Computed values

| Formula | Space group | Case | Theory | Result |
|---|---|---|---|---|
| Nb3Ga2 | P4/mbm | neutral Nb vacancy (4-fold site), 30-atom cell | GGA-PBEsol | density of states within about 0.4 eV of the Fermi level 0.523 states/eV per atom |
| Al$_{3}$InGa$_{2}$P$_{3}$As$_{3}$ | #8 | - | GFN1-xTB (tight binding) | bulk modulus 62 GPa |